Simulation summary

hydroxylated α-cristobalite SiO2(101) (single silanols, 4.9 OH/nm²), reaction O-SiHCl2* + H → O-SiCl2* + H2 (hydrogen abstraction by a radical; following O-H* + SiHCl3 → O-SiHCl2* + HCl; the grafted Si is bonded to one O of the surface), 1.63 nm² surface cell | rev-vdW-DF2//r²SCAN+rVV10 (remark: not checked against measurements; no other adsorption site was searched) | binding energy of the reactant to the surface (negative if bound) -0.03 eV
gas-phase reaction Al(CH3CH(CH3)O)(CH3)2 + Si(NH2)4 → Al(NHSi(NH2)3)(CH3CH(CH3)O)(CH3) + CH4, second reactant: a molecular model of an amino group; surface modeled: silicon nitride | PW6B95-D3(BJ)//ωB97X-D3(BJ) (remark: not checked against measurements) | Δ‡H at 298 K (singlet PES, referenced to separated reactants) 9.6 kJ mol⁻¹